formula  case  functional  remark  result
O3 adsorption on GaN(10-10) bearing Ga–OH and N–H terminations, one per top atom  adsorbed without dissociation, 1.01/nm²  r2SCAN+rVV10  not checked against measurements  adsorbate binding energy E_b (more negative = stronger binding) -0.49 eV
SiH2Cl2 on Si-terminated TaSi2(10-12) with a preadsorbed CH3O density of 7.9 × 10¹⁴ cm⁻²  surface cell area 1.53 nm²  RPBE//rev-vdW-DF2  the same calculation in rev-vdW-DF2 missed its lab check on clean surfaces; the surface itself rearranges; the layer rearranges into a lower form than its reference; an adsorbed state may be short-lived; it may split as it lands; the layer has a lower arrangement that the search missed; the search may have missed a lower arrangement of the layer; may include a further rebuilding of the surface  adsorption energy ΔE_ads (exothermic negative) 0.20 eV
Si3H8 on Mo3Si(110) with Si termination and an I precoverage of 5.9 per nm²  surface cell area 1.35 nm²  RPBE//rev-vdW-DF2  the same calculation in rev-vdW-DF2 missed its lab check on clean surfaces; it may split as it lands  adsorption energy ΔE_ads (exothermic negative) 0.22 eV
AlCl3 adsorbed on the Al-terminated Al3Ta(110) surface precovered with 17.2 Al atoms/nm²  surface cell area 1.4 nm²  optB88-vdW//rev-vdW-DF2  the same calculation in rev-vdW-DF2 missed its lab check on clean surfaces  adsorption energy ΔE_ads (exothermic negative) -1.22 eV; adsorption energy relative to that on the clean surface (positive = destabilized) 1.08 eV
MoCl4 adsorbed on Si-terminated tetragonal MoSi2(112) precovered with 5.6 I per nm²  1.24 nm² cell  r2SCAN+rVV10//rev-vdW-DF2  the same calculation in rev-vdW-DF2 missed its lab check on clean surfaces; the surface itself rearranges; the layer rearranges into a higher form than its reference, and a lower one may exist; the search may have missed a lower arrangement of the layer  adsorption energy ΔE_ads (exothermic negative) -0.63 eV
Mo((CH3)3CN)2(N(CH3)2)2 adsorbed on Mo(110) precovered with 24.0 B per nm²  surface cell area 1.75 nm²  RPBE//rev-vdW-DF2  the same calculation in rev-vdW-DF2 missed its lab check on clean surfaces; the search may have missed a lower arrangement of the layer  adsorption energy ΔE_ads (exothermic negative) -0.62 eV; adsorption energy relative to that on the clean surface (positive = destabilized) -0.18 eV
H2 on Al-terminated D0₂₃-ZrAl3(110)  -  RPBE//rev-vdW-DF2  the same calculation in rev-vdW-DF2 missed its lab check  adsorption energy ΔE_ads (exothermic negative) 0.01 eV
Al(acac)(CH3)2 adsorbed on Al-terminated Ni2Al3(10-11)  acac: acetylacetonate  rev-vdW-DF2  this method missed its lab check  adsorption energy ΔE_ads (exothermic negative) -2.73 eV; formation energy referenced to solid Al and gas-phase CH4, H2O and H2 1.95 eV
GaMe3 adsorbed on amorphous Ta2O5 with 4.7 OH per nm²  adsorbed without dissociation, 0.79/nm²  RPBE-D3//r2SCAN+rVV10  not checked against measurements; one small patch, and a learned potential made the glass; the surface is metastable, as it has a lower form  adsorbate binding energy E_b (more negative = stronger binding) -1.05 eV
pyridine adsorbed on β-Si3N4(0001) with 6.0 Cl and 6.0 NH per nm²  adsorbed without dissociation, 0.67/nm²  RPBE-D3//r2SCAN+rVV10  not checked against measurements  adsorbate binding energy E_b (more negative = stronger binding) -0.33 eV
aniline adsorbed on chlorinated α-Al2O3(0001), with 5.1 terminal Cl and 5.1 bridging OH per nm²  adsorbed without dissociation, 0.73/nm²  ωB97M-V//r2SCAN+rVV10  not checked against measurements; distant slab atoms move, so it may depend on the cell's size; at best metastable, as a reacted form is lower in r2SCAN+rVV10  adsorbate binding energy E_b (more negative = stronger binding) -0.96 eV
SiH3N(CH3)2 adsorbed on Si-terminated PtSi(011) (axes b < a < c) precovered with 3.8 CH3 per nm²  surface cell area 1.58 nm²  RPBE//rev-vdW-DF2  the same calculation in rev-vdW-DF2 missed its lab check on clean surfaces  adsorption energy ΔE_ads (exothermic negative) 0.33 eV; adsorption energy relative to that on the clean surface (positive = destabilized) 0.64 eV
TaCl5 on unpassivated AlN(10-10)  adsorbed without dissociation, 1.08/nm²  HSE06-D3//r2SCAN+rVV10  not checked against measurements; partly dissociated, with a bond stretched by over 18%; at best metastable, as a reacted form is lower in r2SCAN+rVV10  adsorbate binding energy E_b (more negative = stronger binding) -6.18 eV
CoCp(CO)2 adsorbed on α-cristobalite SiO2(101) with 4.9 F per nm²  adsorbed without dissociation, 0.61/nm²  RPBE-D3//r2SCAN+rVV10  not checked against measurements  adsorbate binding energy E_b (more negative = stronger binding) -0.50 eV
octafluorocyclobutane adsorbed on Si(111), with one Cl on each top Si atom  adsorbed without dissociation, 0.87/nm²  r2SCAN+rVV10  not checked against measurements  adsorbate binding energy E_b (more negative = stronger binding) -0.27 eV
GaMe3 adsorbed on GaAs(100)-(2×2), ending in As-S pairs  adsorbed without dissociation, 0.78/nm²  rev-vdW-DF2//r2SCAN+rVV10  not checked against measurements; at best metastable, as a reacted form is lower in r2SCAN+rVV10  adsorbate binding energy E_b (more negative = stronger binding) -0.73 eV